* Cd2SSe (space group R3m, no. 160), +1.5% isotropic strain within the (0001) plane: DFT-r2SCAN orientationally averaged effective hole mass (harmonic average) 0.284 mₑ, strain energy E_s 3.149 meV atom⁻¹, half-trace of the in-plane stress tensor (compression negative) 1.359 GPa